Simulation summary

DFT (r2SCAN) gives BAl3Sb4 in R3m, rhombohedral (at 1.5 GPa) a calculated band gap of 0.0 eV.

r²SCAN0 gives ordered Mg0.5Cd0.5Te in R3m, rhombohedral (-1% uniaxial strain along [0001]) a calculated band gap of 3.1 eV.

rVV10 gives BiN2F5 in Immm, orthorhombic (on the lattice of SbN2F5) a calculated band gap of 2.2 eV.

DFT (PBEsol) gives ScNbAs in P4/nmm, tetragonal a calculated band gap of 0.0 eV.